Computed values

amorphous In-Ga-Zn oxide (In:Ga:Zn = 2:1:2), O atom (bonded to 1 Ga and 3 Zn; 3.34 Å from the defect) at an O vacancy (charge +2; the missing O was bonded to 2 In and 1 Zn; nearest metals In at 1.7 Å, In at 2.4 Å, Zn at 2.8 Å, Ga at 3.1 Å and Zn at 3.5 Å); r²SCAN (remark: such values missed their lab check; a learned potential made the glass); quadrupole coupling C_Q of ¹⁷O 1.82 MHz; field-gradient asymmetry η 0.76
interstitial O near the interface of amorphous Al2O3 on amorphous In3GaZn2O8, 1.3 Å into the amorphous Al2O3 from interface 1, bonded to 2 O at charge +2, bonded to 3 Al at charge -2; r²SCAN (remark: one site in one model; the glass itself may hold the carrier; includes a wider rearrangement of the stack; not converged with the cell's size; the same calculation in HSE06 missed its lab check); transition level above valence band of amorphous In3GaZn2O8 (+1/0) 0.36 eV